First-principles data

Q: What does DFT-HSE06 give for K₄UO₅ in I4/m?
A: The theoretical least direct gap is 4.30 eV, the theoretical band gap with spin-orbit coupling is 3.85 eV, the density is 4.21 g/cm³ and the energy above competing phases is 25 meV/atom.